Computed values

[r2SCAN+U shifted to the HSE06 gap] MnZnK₂Cl₆ in R3̄, rhombohedral: refractive index at long wavelengths = 1.77, electronic permittivity = 3.12, refractive index at 589 nm = 1.80, birefringence at long wavelengths = 0.008, birefringence at 589 nm = 0.008, Abbe number = 34
[r2SCAN+rVV10 shifted to the HSE06 gap] C21H12 in R3c: refractive index at long wavelengths = 2.03, electronic permittivity = 4.11, refractive index at 589 nm = 2.14, birefringence at long wavelengths = 0.462, birefringence at 589 nm = 0.563, Abbe number = 12
[r2SCAN shifted to the HSE06 gap] GaScAg₂S₄ in I4̄, tetragonal: refractive index at long wavelengths = 2.40, electronic permittivity = 5.77, refractive index at 589 nm = 2.57, birefringence at long wavelengths = 0.017, birefringence at 589 nm = 0.013, Abbe number = 11
[r2SCAN shifted to the HSE06 gap + spin-orbit coupling] YRbTe₂ in P6₃/mmc, hexagonal: refractive index at long wavelengths = 2.44, electronic permittivity = 5.97, refractive index at 589 nm = 2.73, birefringence at long wavelengths = 0.129, birefringence at 589 nm = 0.234, onset of direct absorption at 1 per μm = 2.67 eV
[r2SCAN shifted to the HSE06 gap + spin-orbit coupling] PbTlSeI in R3m, rhombohedral: refractive index at long wavelengths = 3.16, electronic permittivity = 10.0, refractive index at 589 nm = 3.82, birefringence at long wavelengths = 0.150, birefringence at 589 nm = 0.144, onset of direct absorption at 1 per μm = 1.26 eV
[r2SCAN+rVV10 shifted to the HSE06 gap] PbI₂O₆ in Pbcn, orthorhombic: refractive index at long wavelengths = 2.18, electronic permittivity = 4.74, refractive index at 589 nm = 2.25, birefringence at long wavelengths = 0.042, birefringence at 589 nm = 0.051, Abbe number = 22
[r2SCAN shifted to the HSE06 gap] Ta₂MgRa₃O₉ in P3̄m1, trigonal: refractive index at long wavelengths = 2.05, electronic permittivity = 4.20, refractive index at 589 nm = 2.09, birefringence at long wavelengths = 0.018, birefringence at 589 nm = 0.020, Abbe number = 37
[r2SCAN+rVV10 shifted to the HSE06 gap] UK₃Sb₃Se₈ in R3̄m, rhombohedral: refractive index at long wavelengths = 2.82, electronic permittivity = 7.94, refractive index at 589 nm = 3.22, birefringence at long wavelengths = 0.387, birefringence at 589 nm = 0.633, onset of direct absorption at 1 per μm = 2.24 eV
[r2SCAN+rVV10 shifted to the HSE06 gap] YNaCl₄ in P2/c, monoclinic: refractive index at long wavelengths = 1.70, electronic permittivity = 2.89, refractive index at 589 nm = 1.72, birefringence at long wavelengths = 0.029, birefringence at 589 nm = 0.032, Abbe number = 41
[r2SCAN shifted to the HSE06 gap] Mg₂CuLiO₄ in C2/c, monoclinic: refractive index at long wavelengths = 2.19, electronic permittivity = 4.81, refractive index at 589 nm = 2.45, birefringence at long wavelengths = 0.562, birefringence at 589 nm = 0.711, onset of direct absorption at 1 per μm = 2.43 eV
[r2SCAN shifted to the HSE06 gap] AgCa₅O₆ in C2/m, monoclinic: refractive index at long wavelengths = 2.10, electronic permittivity = 4.42, refractive index at 589 nm = 2.19, birefringence at long wavelengths = 0.343, birefringence at 589 nm = 0.514, onset of direct absorption at 1 per μm = 1.69 eV
[r2SCAN shifted to the HSE06 gap + spin-orbit coupling] Pb₂SeI₂ in R3̄m, rhombohedral: refractive index at long wavelengths = 3.15, electronic permittivity = 9.94, refractive index at 589 nm = 4.19, birefringence at long wavelengths = 0.141, birefringence at 589 nm = 0.338, onset of direct absorption at 1 per μm = 1.27 eV
[r2SCAN+rVV10 shifted to the HSE06 gap] C₅H₈N₁₀ in P2₁, monoclinic: refractive index at long wavelengths = 1.72, electronic permittivity = 2.96, refractive index at 589 nm = 1.75, birefringence at long wavelengths = 0.385, birefringence at 589 nm = 0.416, Abbe number = 30
[r2SCAN+rVV10 shifted to the HSE06 gap] ThMgNa₂Te₄ in P2/m, monoclinic: refractive index at long wavelengths = 2.65, electronic permittivity = 7.00, refractive index at 589 nm = 3.01, birefringence at long wavelengths = 0.172, birefringence at 589 nm = 0.299, onset of direct absorption at 1 per μm = 2.25 eV
[r2SCAN+rVV10 shifted to the HSE06 gap] C₆H₉N₃OS in P2₁/c, monoclinic: refractive index at long wavelengths = 1.82, electronic permittivity = 3.31, refractive index at 589 nm = 1.88, birefringence at long wavelengths = 0.223, birefringence at 589 nm = 0.271, Abbe number = 19
[r2SCAN+rVV10 shifted to the HSE06 gap] C₇H₆ClN₃ in P2₁/c, monoclinic: refractive index at long wavelengths = 1.84, electronic permittivity = 3.38, refractive index at 589 nm = 1.90, birefringence at long wavelengths = 0.330, birefringence at 589 nm = 0.380, Abbe number = 19
[r2SCAN+rVV10 shifted to the HSE06 gap] K₅H₃Br₂ in C2/m, monoclinic: refractive index at long wavelengths = 1.60, electronic permittivity = 2.55, refractive index at 589 nm = 1.63, birefringence at long wavelengths = 0.002, birefringence at 589 nm = 0.002, Abbe number = 26
[r2SCAN+U shifted to the HSE06 gap] VBaCsF₆ in Imma, orthorhombic: refractive index at long wavelengths = 1.49, electronic permittivity = 2.22, refractive index at 589 nm = 1.50, birefringence at long wavelengths = 0.037, birefringence at 589 nm = 0.039, Abbe number = 78
[r2SCAN shifted to the HSE06 gap] FeLaN₂ in P3₁21, trigonal: refractive index at long wavelengths = 3.05, electronic permittivity = 9.32, refractive index at 589 nm = 3.52, birefringence at long wavelengths = 0.105, birefringence at 589 nm = 0.183, onset of direct absorption at 1 per μm = 2.73 eV
[r2SCAN shifted to the HSE06 gap] Gd₂SCl₄ in C2/c, monoclinic: refractive index at long wavelengths = 2.00, electronic permittivity = 4.02, refractive index at 589 nm = 2.05, birefringence at long wavelengths = 0.055, birefringence at 589 nm = 0.062, Abbe number = 32
[r2SCAN+U shifted to the HSE06 gap] Al₈CoZn₃O₁₆ in P4̄m2, tetragonal: refractive index at long wavelengths = 1.76, electronic permittivity = 3.10, refractive index at 589 nm = 1.78, birefringence at long wavelengths = 0.000, birefringence at 589 nm = 0.000, Abbe number = 61
[r2SCAN shifted to the HSE06 gap] AmBa₂NaO₆ in Fm3̄m, cubic: refractive index at long wavelengths = 2.01, electronic permittivity = 4.03, refractive index at 589 nm = 2.06, Abbe number = 29, onset of direct absorption at 1 per μm = 4.52 eV, calculated onset above band gap = 0.74 eV
[r2SCAN+U shifted to the HSE06 gap] ScNiZnO₄ in C2/c, monoclinic: refractive index at long wavelengths = 2.30, electronic permittivity = 5.27, refractive index at 589 nm = 2.70, birefringence at long wavelengths = 0.241, birefringence at 589 nm = 0.212, onset of direct absorption at 1 per μm = 2.21 eV
[r2SCAN shifted to the HSE06 gap] Pu₃BiK₄O₁₂ in I4/mmm, tetragonal: refractive index at long wavelengths = 2.42, electronic permittivity = 5.85, refractive index at 589 nm = 2.72, birefringence at long wavelengths = 0.087, birefringence at 589 nm = 0.223, onset of direct absorption at 1 per μm = 1.80 eV